DFT results

We ran optB88-vdW//rev-vdW-DF2 on the elementary step Zn(C2H5)2* → Zn(C2H5)* + C2H5* on Ir(111) in the presence of 4.8 preadsorbed C2H5 per nm² (surface cell area 1.03 nm²) (remark: the same calculation in rev-vdW-DF2 missed its lab check on clean surfaces' barriers; it may split as it lands) and found that its forward activation barrier from the adsorbed reactant is 0.08 eV.
We ran RPBE//rev-vdW-DF2 on the reaction Rh(CH2CHCHCH2)(Cp)* → Rh(Cp)* + CH2CHCHCH2* on Rh(211) precovered with 11.2 H per nm² (surface cell area 1.78 nm²) and found that its forward activation barrier from the adsorbed reactant is 0.10 eV and its TS energy vs. gas-phase reactant is 0.06 eV.
When the reaction Ru(Me-amd)2(CO)2* → Ru(CH3NC(CH3)NCH2)(Me-amd)(CO)2* + H* on Ru(0001) precovered with 5.0 H per nm² (1.59 nm² cell, Me-amd: N,N'-dimethylacetamidinate) is calculated with rev-vdW-DF2 (remark: this method missed its lab check on clean surfaces' barriers; the search may have missed a lower arrangement of the layer), the forward activation barrier from the adsorbed reactant is 0.42 eV and the TS energy vs. gas-phase reactant is -4.10 eV.